Computed values

elementary step TaI$_{3}$* → TaI$_{2}$* + I* on the N-terminated (10-11) surface of ε-phase TaN / rev-vdW-DF2 / TS Ta···I distance (bond cleavage) 3.30 Å / imaginary frequency of the transition state (magnitude, rigid slab) 35 1/cm / net QTAIM charge on the adsorbate in the transition state -0.16 e / zero-point energy correction to the forward activation energy 0.00 eV